Within r²SCAN, tetragonal Y2Ni3CuGa4 (P-4m2, tetragonal) is found to have a volume of 16.2 Å³ per atom. Within r²SCAN, tetragonal Ba2PdGa3Al4 (P-4m2, tetragonal) is found to have a volume of 22.3 Å³ per atom. Within r²SCAN, tetragonal YTiZn2 (P4/mmm, tetragonal) is found to have a volume of 18.8 Å³ per atom. monoclinic K3AmF7 (Cm, monoclinic) was studied in r²SCAN, where its volume equals 18.9 Å³ per atom.